Simulation summary

1. CsKScInCl6 (R3): LDA ΔE_mix vs. R-3 Cs2ScInCl6 and R-3 K2ScInCl6 4.303 meV/atom